Computed values

compound, case, method, remark, result
reaction RuCl2(CO)3* → RuCl(CO)3* + Cl* on Ru/Si-terminated CsCl-type RuSi(110) precovered with 10.3 H per nm², periodic surface cell of 0.97 square nanometres, r2SCAN+rVV10//rev-vdW-DF2, the same calculation in rev-vdW-DF2 missed its lab check on clean surfaces' barriers, "activation barrier from the adsorbed reactant 0.52 eV; energy of the transition state relative to the gas-phase reactant -2.13 eV; energy of the transition state less that on the clean surface, both relative to the gas 0.97 eV"
reaction Cu(hfac)2* → Cu(hfac)* + hfac* on Al/Cu-terminated η2-CuAl(001) (axes b < c < a), hfac: hexafluoroacetylacetonate, rev-vdW-DF2, this method missed its lab check; it probably has a faster way to split; an earlier saddle may be higher, activation barrier from the adsorbed reactant 0.28 eV; energy of the transition state relative to the gas-phase reactant -4.95 eV
elementary step CH3C(O)2CHC(CH3)O* + * → CH3C(O)2CHC(CH2)O* + H* on Rh(100), -, RPBE//rev-vdW-DF2, -, activation barrier from the adsorbed reactant 0.31 eV
SiH(CH3)3* dissociation to Si(CH3)3* + H* on F/Ru(0001) with 11.8 F atoms/nm², periodic surface cell of 1.02 square nanometres, RPBE//rev-vdW-DF2, "the barrier may be too high, as the path starts above the reactants' lowest state; the reactant is unbound in this method, so this means little", activation barrier from the adsorbed reactant 1.66 eV
the reaction SiH* → H* + Si* on Pt(111), -, r2SCAN+rVV10//rev-vdW-DF2, the same calculation in rev-vdW-DF2 missed its lab check, activation barrier from the adsorbed reactant 0.86 eV
elementary step H2O* → OH* + H* on the Si termination of Mo3Si(110) at 17.7 nm⁻² O precoverage, periodic surface cell of 1.35 square nanometres, rev-vdW-DF2, "this method missed its lab check on clean surfaces' barriers; the surface itself rearranges; the layer rearranges into a lower form than its reference; the layer has a lower arrangement that the search missed; the barrier may be far too high, as the path may not begin at the reactant's lowest pose; counts from the reactant's rearranged layer; the top may be too high, as its layer is in a higher form than the reactant's; may include a further rebuilding of the surface; only an estimate, as no saddle converged", activation barrier from the adsorbed reactant 2.66 eV
the reaction Mo(acac)3* → Mo(CH3C(O)CC(CH3)O)(acac)2* + H* on Mo(110) precovered with 9.1 H per nm², "1.75 nm² cell, acac: acetylacetonate", rev-vdW-DF2, this method missed its lab check on clean surfaces' barriers, "activation barrier from the adsorbed reactant 0.59 eV; energy of the transition state relative to the gas-phase reactant -4.89 eV; energy of the transition state less that on the clean surface, both relative to the gas 1.30 eV"
reaction TiCpCl3* → Ti(cyclo[CCHCHCHCH])Cl3* + H* on Si-terminated C54-TiSi2(111) precovered with 3.3 (Cp) per nm², periodic surface cell of 1.82 square nanometres, r2SCAN+rVV10//rev-vdW-DF2, the same calculation in rev-vdW-DF2 missed its lab check on clean surfaces' barriers; a lower path may have been missed, activation barrier from the adsorbed reactant 1.79 eV; energy of the transition state relative to the gas-phase reactant 1.13 eV